We ran PBEsol on ThPt2 (I4/mmm, No. 139) and found that its intrinsic (phonon-limited) resistivity along the easy transport direction at 300 K is 5.19 uOhm cm, its ρ_max/ρ_min over crystal directions is 1.53, its electron-phonon resistivity at 77 K in the Ziman approximation is 1.17 uOhm cm, its phonon-limited temperature coefficient of resistivity α (300 K) is 0.35 % per K, its electron momentum relaxation time at 300 K (Drude model) is 31.5 fs and its Drude plasma frequency ω_p from PBEsol is 5.14 eV.

We ran r2SCAN+rVV10 on ScMoO4 (C2/m, No. 12) and found that its volume is 13.3 Å³ per atom.

When La2GaAl2Sn (Imm2, No. 44) is calculated with r2SCAN, the volume is 25.7 Å³ per atom.

We ran r2SCAN+rVV10 on LiCrTiS4 (P2/m) and found that its largest local moment is 2.63 Bohr magnetons, its magnetization is 0.00 T and its energy of the lowest non-ferromagnetic order relative to the ferromagnetic state is -20 meV per magnetic atom.

We ran r2SCAN, for the best-conducting or the mean polarisation on Ti2CO (R-3m, No. 166) (remark: above a zero of ε1 at 2.71 eV that is too damped to count) and found that its lowest plasmon energy for the most conductive or the average polarisation is 11.12 eV.

We ran r2SCAN+rVV10 on KAsF6 (P-1) and found that its net spin moment is 0.00 μB/atom.

We ran r2SCAN+rVV10 on TlLuSe2 (R-3m, No. 166) and found that its largest principal effective mass of holes is 0.48 mₑ, its energy separation to the next band at the valence band maximum is 1.05 eV, its smallest splitting between the lowest and next conduction bands near the conduction band minimum is 0.25 eV, its minimum energy spacing between the highest and second-highest valence bands near the band edge is 0.95 eV, its energy of the lowest opposite-spin conduction state above the conduction band minimum is 0.00 eV and its abs(E_v↑ − E_v↓) is 0.00 eV.

When BiZnAsBr2 (Pm, No. 6) is calculated with r2SCAN+D4, the formation energy per atom is -0.56 eV/atom.

When Cd2B5O9At·H2O (P1, No. 1) is calculated with r2SCAN, the volume is 10.8 Å³ per atom.

We ran vdW-DF3-opt2 on ThTe2I2 (P-1) and found that its formation energy per atom is -0.98 eV/atom.

We ran PBEsol on Sc2Mo2AlC2N (P63/mmc, No. 194) and found that its crystal density is 5.91 g/cm³ and its DOS(E_F) is 0.37 per eV per atom.

We ran HSE06 on Tl3VS4 (I-43m, No. 217) and found that its calculated direct gap E_g^dir is 2.73 eV. Measurements on it find a band gap of 1.76 eV (cubic, photoconductivity).

When RbPt2B2 (C2/m, No. 12) is calculated with r2SCAN, the crystal density is 7.80 g/cm³, the energy above the lowest-energy combination of other phases is -211 meV atom⁻¹, the cohesive energy per atom is 5.33 eV/atom and the DOS(E_F) is 0.18 per eV per atom.

When ZrNb3C4 (Pm-3m, No. 221) is calculated with r2SCAN, the volume is 11.7 Å³ per atom.

When K6PdTe2 (P-62m, No. 189) is calculated with HSE06, the calculated direct gap E_g^dir is 1.88 eV.

When CaZn12 (I4/mmm, No. 139) is calculated with r2SCAN, the formation energy per atom is -0.15 eV/atom.

When SrGaSn (P3m1, No. 156) is calculated with r2SCAN, the flat-surface absorptance averaged over the solar spectrum is 55 %, the −ε_1/ε_2 at 633 nm is 0.00, the optical reflectivity at a wavelength of 633 nm is 51 % and the light transmittance τ_v of a layer of thickness 10 nm under daylight illumination is 29 %.

When DyGa3 (Pm-3m, No. 221) is calculated with r2SCAN (remark: 4f moments left out), the net spin moment is 0.00 μB/atom.

We ran r2SCAN+rVV10 on wolframite-type GaNbO4 and found that its net spin moment is 0.00 μB/atom.

We ran the Bethe-Salpeter equation (on r2SCAN's bands) on Y2WO6 (P212121, No. 19) and found that its total oscillator strength of the first bright excitonic transition is 0.14 per nm³, its singlet–triplet energy gap ΔE_ST is 348.3 meV, its oscillator strength of the first bright exciton along its strongest polarization direction is 0.4 per nm³, its S_1 exciton binding energy (BSE) is 1.357 eV, its splitting between the lowest singlet and the lowest bright exciton is 358 meV and its energy spacing from the lowest singlet exciton (S_1) to the first nondark one is 10 meV.

When FrHgSb (P63/mmc, No. 194) is calculated with optB86b-vdW, the formation energy per atom is -0.35 eV/atom.

When LiAuTe (Cmcm, No. 63) is calculated with DD-r2SCANH with spin-orbit coupling, the bandgap difference (lowest direct − fundamental, DD-r2SCANH) is 0.83 eV.

When HfAuSn (P63mc) is calculated with r2SCAN, the net spin moment is 0.00 μB/atom.

We ran r2SCAN+rVV10 on Cs2GeO3 (C2/m, No. 12) and found that its formation energy per atom is -1.91 eV/atom.